Calculated properties

According to PBEsol, orthorhombic TiPdGe2 (Pmn2_1) has a D(E) averaged from about 0.2 eV below to about 0.2 eV above EF of 0.353 states/eV per atom.
At the LAK level, monoclinic Cd5ZnSSe5 (Cm) (uniaxial strain ∥ [010]: +1.2%) shows a me* of 0.13 m0.